DFT results

| Compound | System | Method | Remark | ²⁹Si principal hyperfine coupling constant (smallest in magnitude) [MHz] | Median-magnitude eigenvalue of A(²⁹Si) [MHz] | Largest-magnitude principal component of A(²⁹Si) [MHz] |
|---|---|---|---|---|---|---|
| Si | indium-platinum pair (In_Si–Pt_Si), charge 0, spin 1/2, about Cs symmetry, nucleus: Si with 4 Si at 2.34 to 2.36 Å, 6.13 Å from the atom with the most spin, mean of 2 alike | HSE | the isotropic part lacks core polarization | -15.8 | -16.6 | -31.0 |